Sr-Mg-Ag-Zn compound SrMgAg2Zn [C2, monoclinic]
functional: TM
density of states within about 0.4 eV of the Fermi level: 0.501 states/eV per atom

zirconium molybdenum nitride (Zr3Mo3N4) [R32, rhombohedral], Ti on the Zr site (TiZr), 1-in-12 replacement
functional: HSEsol
density of states within about 0.4 eV of the Fermi level: 0.366 states/eV per atom

GeSiC3 [Cm, monoclinic], neutral Si antisite on the Ge site (SiGe) (4-fold site), 30 atoms per supercell
functional: DFT-LDA
density of states within about 0.4 eV of the Fermi level: 0.121 states/eV per atom

V-Mn-Co-Ga compound VMnCo4Ga2 [R-3m, rhombohedral]
functional: GGA-PBEsol
density of states within about 0.4 eV of the Fermi level: 0.575 states/eV per atom
spin polarisation near the Fermi level: 56.75 %
largest spin moment on one atom: 2.943 μB

Ag-Sn compound AgSn [P63/mmc, hexagonal]
functional: WC
density of states within about 0.4 eV of the Fermi level: 0.368 states/eV per atom

Mg-La-Ni compound Mg2LaNi9 [R-3m, rhombohedral], neutral Mg monovacancy (VMg), 36 atoms per supercell
functional: GGA-PBEsol
density of states within about 0.4 eV of the Fermi level: 1.178 states/eV per atom
net spin moment of the cell: 0.001 μB
largest spin moment on one atom: 0.000 μB

Nb2In [I4/mmm], Ta substituting for Nb, 1 in 18
functional: DFT-LDA
density of states within about 0.4 eV of the Fermi level: 0.902 states/eV per atom

chromium molybdenum carbide (CrMo3C2) [Fmm2, orthorhombic]
functional: LAK
density of states within about 0.4 eV of the Fermi level: 0.633 states/eV per atom

Zr-Ta-Nb compound ZrTa3Nb4 [P4/mmm, tetragonal]
functional: HISS
density of states within about 0.4 eV of the Fermi level: 1.177 states/eV per atom

zirconium iridium platinum silicide (Zr2Ir3PtSi4) [P-4m2, tetragonal], neutral Zr antisite on the Ir site (ZrIr) (4-fold site), 40 atoms per supercell
functional: HSE
density of states within about 0.4 eV of the Fermi level: 0.258 states/eV per atom

strontium ruthenium platinum germanide (Sr2RuPt3Ge4) [P-4m2, tetragonal], Ni on the Pt site (NiPt) (4-fold site), 1-in-9 replacement
functional: r²SCAN+rVV10
density of states within about 0.4 eV of the Fermi level: 0.423 states/eV per atom

Fe-Pt compound Fe3Pt5 [P2/m, monoclinic], Ni on the Fe site (NiFe) (next to 2 Fe and 10 Pt), 1-in-12 replacement
functional: r²SCAN
density of states within about 0.4 eV of the Fermi level: 0.668 states/eV per atom
spin polarisation near the Fermi level: 6.88 %
net spin moment of the cell: 1.87 μB
largest spin moment on one atom: 3.539 μB